Formula  Symmetry  Case  Method  Remark  Result
antipolar orthorhombic (Pbca) ZrO2 co-doped with 6.25 cat.% Al and 6.25 cat.% Ta  -  ε_xx = ε_yy = +2% referred to the polar phase's (001) plane, this phase's own lowest-energy orientation, one SQS realization, Zr28Al2Ta2O64  DFT-r2SCAN  not checked against measurements  calculated band gap E_g (counting any defect levels) 3.92 eV
a-In–Ga–Zn–O with cation ratio In:Ga:Zn = 1:4:1  -  O atom (bonded to 1 Ga and 2 Zn; 3.26 Å from the defect) at interstitial H (charge -1; as H on metal; nearest metals Ga at 1.7 Å, Zn at 1.8 Å, Ga at 2.8 Å, Ga at 3.0 Å and Ga at 3.1 Å)  DFT-r2SCAN  such values missed their lab check; a learned potential made the glass; usually not the lowest form at this charge  NQCC C_Q for ¹⁷O 4.58 MHz; electric-field-gradient (EFG) asymmetry η 0.40
gaseous GeMe(CF3)  -  name: methyl(trifluoromethyl)germanium  binary-encounter-Bethe (BEB) theory on G0W0 levels//ωB97X-D3(BJ)  not checked against measurements  k_ion (Maxwellian electrons, k_BT = 2 eV) 2.4e-16 m³/s; k_ion (Maxwellian electrons, k_BT = 3 eV) 1.9e-15 m³/s; k_ion (Maxwellian electrons, k_BT = 5 eV) 1.2e-14 m³/s; k_ion (Maxwellian electrons, k_BT = 10 eV) 6.8e-14 m³/s
amorphous In-Ga oxide (In:Ga = 1:2)  -  In atom (bonded to 6 O; to 5 O without the defect; 3.44 Å from the defect) at an O vacancy holding one H (charge +1; as H on metal; the missing O was bonded to 3 Ga; nearest metals Ga at 1.9 Å, Ga at 1.9 Å, Ga at 2.6 Å, In at 3.2 Å and Ga at 3.3 Å)  DFT-r2SCAN  not checked against measurements; a learned potential made the glass; without the cell's charged background, about 0.2 eV higher per unit of positive charge; with the core hole its sign may differ  In 1s binding energy shift in the initial-state approximation, relative to the In mean in the pristine film -0.47 eV; change in the atom's initial-state In 1s binding energy on introducing the defect -0.15 eV
cuprite (cuprous oxide)  -  H_{i}–Na_{Cu} complex, charge +1, C1 symmetry, local vibrational mode: the 5th highest of 6, mostly of atoms other than the defect's H, in a phonon gap  DFT-r2SCAN  its lab check passed, but had no case like this; the structure may be metastable in r2SCAN  H→D isotope shift of the defect's harmonic vibrational frequency -17.1 cm-1; harmonic frequency ratio r = ω(H)/ω(D) for deuterium substitution of the defect's hydrogen 1.042; change in harmonic vibrational frequency on ¹⁸O labelling of one ¹⁶O lying 0.98 Å from the H of the defect -16.6 cm-1
F/W(100) penetration TS  -  F at 1.2 at./nm², between its strongest binding sites on the surface and within 2.15 Å below it  rev-vdW-DF2  -  vertical position of F above the clean surface's outermost atoms -2.36 Å; shortest F–W distance 2.07 Å; AIM atomic charge q_F -0.82 e
HfAl2O5 in the amorphous state  -  one Ne atom, lowest-energy site in one cell, centered 2.25 Å from the nearest atom of the pristine glass, shortest contact Ne–O 2.41 Å  PBE0-D3(BJ) on r2SCAN+rVV10 geometries  not checked against measurements; a learned potential made the glass  solution energy (relative to the free gas, negative if bound) 0.67 eV
a-In–Ga–Zn–O with cation ratio In:Ga:Zn = 3:1:2  -  O atom (bonded to 3 In and 1 Zn; 3.93 Å from the defect) at interstitial H (charge -1; as a hydroxyl; nearest metals Ga at 2.6 Å, In at 2.7 Å, In at 2.7 Å, Zn at 2.8 Å and Zn at 2.8 Å)  HSE06 on r2SCAN geometries  such values missed their lab check; a learned potential made the glass; metals trap two of the electrons, and in HSE06 such forms are almost never as stable as charge +1; includes a lasting rearrangement of the glass  NQCC C_Q for ¹⁷O -1.73 MHz
CH2CCHNCH2* → CH2CCHNCH* + H* on Al/Cu-terminated θ-CuAl2(101)  -  -  harmonic transition-state theory on RPBE//rev-vdW-DF2  -  log10(k_f/s⁻¹) at 200 °C 2.4; log10(k_f/s⁻¹) at 300 °C 4.3; log10(k_f/s⁻¹) at 400 °C 5.7; log10 of the reverse rate coefficient in s⁻¹ per surface site at 300 °C, for unit coverages of the reacting species 7.6; log10 of the reaction probability per incident gas molecule at 300 °C -3.0
monoclinic P21/c HfO2 co-doped with Al (6.25%) and Mo (3.12%) on the cation sublattice  -  fully relaxed, single Hf29Al2MoO64 SQS  DFT (LDA)  not checked against measurements  E − E_Pca2_1 -45.6 meV per formula unit
non-crystalline In-Zn oxide of metal composition In:Zn = 1:5  -  Zn atom (bonded to 3 O; 2.57 Å from the defect) at interstitial H (charge -1; as a hydroxyl; nearest metals Zn at 2.5 Å, Zn at 2.5 Å, Zn at 2.5 Å, Zn at 2.6 Å and Zn at 3.1 Å)  DFT-r2SCAN  such values missed their lab check; a learned potential made the glass; it may ionize in a larger cell; metals trap two of the electrons, and in HSE06 such forms are almost never as stable as charge +1  ⁶⁷Zn quadrupole coupling constant (C_Q) 10.9 MHz; electric-field-gradient (EFG) asymmetry η 0.63
tetragonal Hf0.5Zr0.5O2 (P42/nmc) doped with carbon on 3.12% of the anion sites, charge-balanced by oxygen vacancies on 3.12% of the O sites  -  fully relaxed, single Hf16Zr16C2O60 SQS  r2SCAN+rVV10  not checked against measurements  mean high-frequency relative permittivity 5.20
gaseous Ru(vtms)(CO)3  -  name: tricarbonyl(vinyltrimethylsilane)ruthenium  binary-encounter-Bethe (BEB) theory on Hartree-Fock orbitals with an ωB97M-V threshold  not checked against measurements  total electron ionization cross section at 8 eV 0.0631 Å²; total electron ionization cross section at 10 eV 0.529 Å²; total electron ionization cross section at 12 eV 1.32 Å²; total electron ionization cross section at 15 eV 3.48 Å²; total electron ionization cross section at 20 eV 8.87 Å²; total electron ionization cross section at 30 eV 18.1 Å²
loss of one H atom from adsorbed CH4 to the Al/Ru-terminated RuAl(110) surface, leaving CH3* and H*  -  -  RPBE//rev-vdW-DF2  not checked against measurements  reaction energy for separately adsorbed reactants and products 0.13 eV
reaction SiH2Cl2* → SiHCl2* + H* on Si-terminated MnP-type RhSi(011) (axes b < a < c) precovered with 10.1 F per nm²  -  1.58 nm² surface supercell  RPBE//rev-vdW-DF2  the layer has a lower arrangement that the search missed; the surface itself rearranges; counts from the reactant's rearranged layer; may include a further rebuilding of the surface; it binds differently on the clean surface  transition-state energy relative to that on the clean surface, both referenced to the gas phase 0.61 eV
V_O with added S near the a-SiO2/a-InGaZnO4 interface  -  at a depth of 1.6 Å in amorphous SiO2 from interface 1  DFT-HSE06  one site in one model; this method missed its lab check  +2/0 trap level above the valence band edge of amorphous InGaZnO4 0.97 eV
Ta(CH3O)5 + Si2H6 → TaH(CH3O)4 + CH3OSiH2SiH3 ligand-exchange transition state in the gas phase  -  on the singlet surface  ωB97X-D3(BJ)  -  length of the Ta-O bond being cleaved 2.11 Å; Mayer bond order (MBO) of the Ta–O bond being broken 0.49; length of the Si-H bond being cleaved 1.61 Å; Mayer bond order (MBO) of the Si–H bond being broken 0.56; Ta-H distance (forming bond) 2.01 Å; Mayer bond order of the incipient Ta···H bond 0.35
amorphous Si2N2O surface bearing 1.7 NH2 groups, 3.4 OH groups and 3.4 NH groups per square nanometer  -  etch step (*N)(*O)2Si(NH2) + HF(g) + H2O(g) → (*N)(*O)SiF(NH2) + *OH + H2O(g) (HF breaking the Si-O back bond, with H2O as the proton's relay), Si center, neighbors before reaction O (1.63 Å), O (1.64 Å), N (1.71 Å) and N (1.72 Å), scission of the 1.63 Å bond, 1.18 nm² cell  HSE06-D3(BJ)//r2SCAN+rVV10  r2SCAN+rVV10 missed its lab check on barriers; a higher saddle may lie on the way; a lower path may exist; its edge-sharing tetrahedra may be unusually reactive; one patch of a glass that a learned potential made; one site of one small amorphous model; the surface is metastable, as it has a lower form  activation barrier relative to the adsorbed reactants 1.26 eV; barrier height relative to the separated reactants -0.35 eV; reverse barrier from the adsorbed products 0.75 eV
interstitial H near the interface of Si3N4 on Si(001)  -  0.4 Å into the amorphous Si3N4 from interface 1, bonded to 1 N at charge +1, bonded to 1 Si at charge -1  HISS  one site in one model; shallow levels aren't counted; its depth differs with its charge  q(E_F = E_VBM), Si 1 e; q(E_F = E_C), Si -1 e
Si4O5N2/Si(001) interface  -  N atom (bonded to 1 F at 1.43 Å and 2 Si at 1.75 Å; bonded to the added F; 4.5 Å into the amorphous Si4O5N2 from the interface) at an N dangling bond (backed by two Si) with added F (charge 0; 5.0 Å into the amorphous Si4O5N2 from the interface) in a stack  DFT-HSE06  one small model of the interface  IAO atomic charge of nitrogen in the electronic ground state -0.58 e
gaseous MgCp(OtBu)  -  name: (tert-butoxo)(cyclopentadienyl)magnesium  ωB97M-V without VV10//ωB97X-D3(BJ)  -  total dipole moment 1.26 D
gaseous SbCl2(NHtBu)  -  name: (tert-butylamido)dichloroantimony  binary-encounter-Bethe (BEB) theory on Hartree-Fock orbitals with an ωB97M-V threshold  not checked against measurements  k_ion (Maxwellian electrons, k_BT = 2 eV) 4.8e-16 m³/s; k_ion (Maxwellian electrons, k_BT = 3 eV) 4.1e-15 m³/s; k_ion (Maxwellian electrons, k_BT = 5 eV) 2.8e-14 m³/s; k_ion (Maxwellian electrons, k_BT = 10 eV) 1.5e-13 m³/s
TiAlN2  I41/amd  one He atom captured by the Ti monovacancy, 6 N adjacent to He, one Al atom relocated from its regular position to one of the Ti sites  r2SCAN+rVV10 on rescaled r2SCAN geometries  not checked against measurements; the lone vacancy reconstructs, with one Al atom moved from its own site to a site of Ti  vacancy trapping energy of interstitial helium neglecting zero-point energy (positive when trapping is favorable) 4.03 eV; trapping energy of interstitial helium at the vacancy (positive if trapping is favourable, including r2SCAN zero-point energy) 4.08 eV
NbSi2  P6222  dissolved La, rich limits set by the pure elements or spontaneous vacancies, ignoring other compounds  RPBE on r2SCAN geometries  the same calculation in r2SCAN missed its lab check  equilibrium activation energy for diffusion by the Si vacancy mechanism, relative to its most stable site (Nb-rich limit) 1.35 eV; equilibrium E_a for Si-vacancy-assisted diffusion from the ground-state site, Si-rich 4.01 eV
a-In–Ga–Zn–O with cation ratio In:Ga:Zn = 2:1:1  -  In atom (bonded to 7 O at 2.07 to 2.44 Å), quenched sample no. 8, free of defects  LAK on r2SCAN geometries  such values missed their lab check, which had only other elements; a learned potential made the glass; the sign means little, as η is near 1  C_Q(¹¹⁵In) -253 MHz
Si0.5Ge0.5(100)-(2×1) with one H on each dimer atom, then H replaced by Cl at 6.5 per nm²  -  recoil ejection of SiCl from the surface, SiCl with 3 Si-Ge bonds to the surface given a translational kick straight out along the normal, its Si starting 2.03 Å under the highest atom, in a 1.22 nm² cell at 0 K  DFT-r2SCAN  not checked against measurements  energy cost of removing a neutral SiCl group with both fragment and surface held rigid 5.61 eV
gallium nitride  -  Ir_{Ga} defect, charge -1, spin 3/2, about C3v symmetry, nucleus: Ga with 4 N at 1.90 to 1.97 Å, 3.15 Å from the atom with the most spin, mean of 3 alike  DD-PBE0 on HSE06 geometries  -  ⁶⁹Ga quadrupole coupling constant -12.5 MHz; spin-up minus spin-down electron count in the atom's Voronoi cell 0.011 electrons
Os2Al3  I4/mmm  self-supporting film (orientation (101), thickness 1.88 nm), atomic layers: 31, termination: Al on both faces, as-cut spacing to next Al layer: 0.59 Å, temperature: 300 K, transport direction: [1-1-1]  RPBE on rescaled r2SCAN geometries  not checked against measurements; functionals differ widely on its moments  ballistic Landauer conductance per width 5.97 G₀/nm; G_ballistic/A 0.243 ×10¹⁵ S/m²; (G_bal/A)/(G_bal/A)_bulk 0.812; CRTA conductivity divided by the bulk value at identical τ 0.543; majority-spin fraction of the ballistic conductance 48 %
amorphous Ga-Zn oxide (Ga:Zn = 1:1)  -  Zn atom (bonded to 4 O; 3.33 Å from the defect) at interstitial H (charge -1; as a hydroxyl; nearest metals Zn at 2.3 Å, Zn at 2.4 Å, Ga at 2.6 Å, Zn at 2.9 Å and Ga at 2.9 Å)  DFT-r2SCAN  such values missed their lab check; a learned potential made the glass; metals trap two of the electrons; includes a lasting rearrangement of the glass  ⁶⁷Zn quadrupole coupling constant (C_Q) 36.7 MHz; electric-field-gradient (EFG) asymmetry η 0.76
a regular C-C bond with added S near the interface of SiO2 on the polar faces of 4H-SiC (model 4)  -  1.1 Å into the 4H-SiC from interface 1, the Si face, (0001), of 4H-SiC against SiO2  HISS  one site in one model; the defect moves or rebonds away from this site; not checked against measurements  passivation reaction energy (negative if exothermic) exchanging atoms with orthorhombic S8 (Fermi level at mid-gap of 4H-SiC) 1.30 eV; passivation reaction energy (negative if exothermic) from H2S, releasing H2 (Fermi level at mid-gap of 4H-SiC) 1.79 eV
quartz (silica)  P3221  K_{i}–C_{O} complex, charge 0, spin 1/2, about C1 symmetry, nucleus: O with 2 Si at 1.61 to 1.62 Å, 2.79 Å from the atom with the most spin  DFT-HSE06  -  ¹⁷O isotropic hyperfine coupling constant -9.91 MHz; ¹⁷O dipolar hyperfine coupling T (A∥ = a_iso + 2T) -3.94 MHz; quadrupolar coupling constant χ of oxygen-17 -5.31 MHz; EFG asymmetry (V_xx − V_yy)/V_zz 0.19; spin-up minus spin-down electron count in the atom's Voronoi cell 0.024 electrons; PAW-sphere s spin population of the atom 0.001 electrons
the gas-phase insertion SiHCl3 + SiHCl → SiHCl2SiHCl2  -  -  ωB97M-V//ωB97X-D3(BJ)  -  transmission coefficient κ (Eckart tunneling, highest TS, 100 °C) 1; transmission coefficient κ (Eckart tunneling, highest TS, 200 °C) 1; transmission coefficient κ (Eckart tunneling, highest TS, 300 °C) 1; transmission coefficient κ (Eckart tunneling, highest TS, 400 °C) 1